Simulation summary

compound  symmetry  case  method  remark  result  lab value
NaTb(SO4)2·H2O  No. 152  (11-20) surface plane, terminated by 2 H over O (out of 3 O) and 2 O, from the bulk band edges  r2SCAN  4f levels left out  ionisation energy 7.52 eV  -
3R β-copper(I) thiocyanate  -  magnesium substitutional on copper  r2SCAN with HSE06 band edges  further charges may be stable  (−1/+1) level relative to the valence band maximum 1.32 eV; (−1/+1) level's depth below the conduction band minimum 2.10 eV  -
YbBCO (Cu3YbBa2O7)  -  (010) surface plane, terminated by Cu3O4 over Ba2YbO3  r2SCAN  -  work function φ 6.25 eV  -
beta-Mn2V2O7  C2/m  (111) surface, ending in O over O, from the bulk band edges  r2SCAN+U  -  EA 5.39 eV  Mn2V2O7 (phase not stated): electron affinity = 3.9 eV (intrinsically n-doped film, UPS and optical gap)
BeHgSe2  No. 33  beryllium monovacancy  r2SCAN with HSE06 band edges  -  N_unpaired (q = +2) 0.00; N_unpaired (q = 0) 0.00; N_unpaired (q = -1) 1; N_unpaired (q = -2) 0.00  -
SnSrP  No. 129  (100) surface plane, terminated by a half-occupied layer of SnSrP over SnSrP  r2SCAN+rVV10  -  E_surf 0.79 J/m2  -
calcium gallate (CaGa2O4)  No. 33  (100) surface plane, terminated by 3 O over CaO, from the bulk band edges  r2SCAN  -  EA 2.95 eV  -
CsNiCl3-type cesium cadmium bromide  -  indium substitutional on cadmium  r2SCAN+rVV10 with HSE06 band edges  further charges may be stable  (−1/+1) level relative to the valence band maximum 2.69 eV; (−1/+1) level's depth below the conduction band minimum 1.43 eV  -